Calculated properties

ordered In0.875Ga0.125Se (Pm, no. 6) was studied in DFT-LDA (remark: doubtful: it includes the strain energy of another functional's geometry), where its energy of formation equals -0.47 eV per atom. Ti8C5 (R-3m) was studied in SevenNet-l3i5 (machine-learned potential), where its energy of formation equals -0.81 eV per atom. orthorhombic copper monosulfide was studied in PET-OMAD-S (machine-learned potential), where its energy of formation equals -0.25 eV per atom. In the lab, CuS (P63/mmc) shows a formation enthalpy of -53.1 kJ/mol (298 K). FeB-type titanium monosilicide was studied in DFT (PBE) (remark: doubtful: it includes the strain energy of another functional's geometry), where its energy of formation equals -0.76 eV per atom. When it is measured, the formation enthalpy is -39.2 kcal/mol (298 K). SrAg5 (P6/mmm, no. 191) was studied in PET-OMAD-S (machine-learned potential), where its energy of formation equals -0.17 eV per atom. Within DFT-LDA, CrS2 (chromium disulfide) (I-42d, no. 122) (remark: doubtful: it includes the strain energy of another functional's geometry) is found to have an energy of formation of -0.40 eV per atom. ordered Sn0.375Ge0.625 (R3, no. 146) was studied in DFT (PBE), where its energy of formation equals 0.16 eV per atom. In2Te5 (Cmc21) was studied in PBEsol+D3 (remark: doubtful: it includes the strain energy of another functional's geometry), where its energy of formation equals -0.18 eV per atom. As measured, In2Te5 (phase not stated) has a formation enthalpy of -45.8 kcal/mol (298 K).